A neutral Fr interstitial in FrNiBr3 (P63/mmc) (30-atom cell) was studied in r2SCAN+rVV10, where its net spin magnetisation per cell equals 11 μ_B and its maximum local spin moment equals 1.552 μ_B.

Within r2SCAN+rVV10, a V_O^{0} center (3-fold site) in BaNiSe2O8 (No. 148) (36-atom cell) is found to have a net spin magnetisation per cell of 6 μ_B and a maximum local spin moment of 1.701 μ_B.

Within DFT (r2SCAN), a V_H^{0} center (site 2 of 3) in RbCaH6N3 (No. 15) (44-atom cell) is found to have a net spin magnetisation per cell of 1 μ_B and a maximum local spin moment of 0.312 μ_B.

Within DFT (r2SCAN), Pb substituting for In in InAl5As3Sb3 (P3m1) (1 in 4) (remark: doubtful: the moment doesn't fit the electron count, so bands are partly filled on this k-mesh) is found to have a net spin magnetisation per cell of 0.750 μ_B and a maximum local spin moment of 0.083 μ_B.

An As_Se center (site 3 of 5) in Cd6Se5Te (No. 6) (1 in 10) was studied in DFT (r2SCAN) (remark: doubtful), where its net spin magnetisation per cell equals 0.332 μ_B and its maximum local spin moment equals 0.093 μ_B.

Within HSE06+D3(BJ), a Sb_Se center (site 4 of 7) in Ga5Al3TeSe7 (No. 156) (3.57% Sb) (remark: doubtful) is found to have a net spin magnetisation per cell of 1 μ_B.

A Co_Al^{0} center (next to 6 Al, 2 Co, 4 Ni and 2 Rh) in RhCoNi4Al6 (No. 25) (24-atom cell) was studied in DFT (r2SCAN) (remark: doubtful), where its net spin magnetisation per cell equals 5.238 μ_B and its maximum local spin moment equals 1.863 μ_B.

Within r2SCAN+rVV10, a Se_Ga^{0} center (site 1 of 4) in Ga4Al4Se7S (No. 156) (48-atom cell) is found to have a net spin magnetisation per cell of 1 μ_B and a maximum local spin moment of 0.278 μ_B.

Within DFT (LDA), an O_i^{0} center in UWB4 (No. 65) (24-atom cell) (remark: doubtful) is found to have a net spin magnetisation per cell of 0.000 μ_B.

A V_Sn^{0} center (site 2 of 2) in MgZnSn3O8 (No. 8) (26-atom cell) was studied in DFT-PBEsol, where its net spin magnetisation per cell equals 4 μ_B and its maximum local spin moment equals 0.764 μ_B.

Within DFT-PBEsol, a Sr_La center in Cs2LaLuS4 (No. 164) (1 in 4) (remark: doubtful) is found to have a net spin magnetisation per cell of 0.230 μ_B and a maximum local spin moment of 0.016 μ_B.

Within TM, a Cl_As center in chalcopyrite MgGeAs2 (1 in 16) is found to have a net spin magnetisation per cell of 2 μ_B and a maximum local spin moment of 0.242 μ_B.

Within DFT-PBEsol, an As_O center in anatase TiO2 (No. 141) (1 in 20) is found to have a net spin magnetisation per cell of 1 μ_B and a maximum local spin moment of 0.341 μ_B.

A v_O^{0} center (site 3 of 5) in Ni2VPO7 (No. 8) (33-atom cell) was studied in DFT-PBEsol, where its net spin magnetisation per cell equals 12 μ_B and its maximum local spin moment equals 1.556 μ_B.

A Br_Se center (next to 3 Hf) in Hf2ZrS4Se2 (No. 156) (1 in 8) was studied in BEEF-vdW (remark: doubtful), where its net spin magnetisation per cell equals 0.190 μ_B and its maximum local spin moment equals 0.029 μ_B.

An In_V center in cubic HfV2O7 (No. 205) (1 in 8) was studied in DFT-PBEsol, where its net spin magnetisation per cell equals 2 μ_B and its maximum local spin moment equals 0.350 μ_B.

A V_Ga^{0} center (site 3 of 4) in Ga4AlP2As3 (No. 1) (30-atom cell) was studied in hybrid DFT (HSE06) (remark: doubtful), where its net spin magnetisation per cell equals 1 μ_B.

A C_O center (site 1 of 3) in high-pressure delta-V2O5 (10% C) was studied in DFT-PBEsol (remark: doubtful: the moment doesn't fit the electron count, so bands are partly filled on this k-mesh), where its net spin magnetisation per cell equals 1.879 μ_B and its maximum local spin moment equals 0.709 μ_B.

Within DFT (r2SCAN), a Sb_S center (site 3 of 7) in Cd4HgZn2S7 (No. 8) (1 in 21) is found to have a net spin magnetisation per cell of 1 μ_B and a maximum local spin moment of 0.269 μ_B.

A V_Mn^{0} center in K4MnCl6 (No. 229) (44-atom cell) was studied in DFT (r2SCAN), where its net spin magnetisation per cell equals 13 μ_B and its maximum local spin moment equals 4.366 μ_B.

A Nb_Ni center in wolframite-type NiMoO4 (1 in 4) was studied in DFT (r2SCAN) (remark: not the ground state; doubtful), where its net spin magnetisation per cell equals 3 μ_B and its maximum local spin moment equals 1.580 μ_B.

Within DFT-PBEsol, a V_Sn^{0} center in SnGe2C (No. 187) (32-atom cell) (remark: doubtful: the moment doesn't fit the electron count, so bands are partly filled on this k-mesh) is found to have a net spin magnetisation per cell of 0.818 μ_B and a maximum local spin moment of 0.138 μ_B.

A Sn_Ta center (3-fold site) in Ba5Ta4O15 (No. 164) (1 in 4) was studied in DFT-PBEsol, where its net spin magnetisation per cell equals 1 μ_B and its maximum local spin moment equals 0.312 μ_B.

A Pb_Ge center in Li2VGeO5 (No. 129) (1 in 4) was studied in BEEF-vdW, where its net spin magnetisation per cell equals 1.999 μ_B and its maximum local spin moment equals 0.499 μ_B.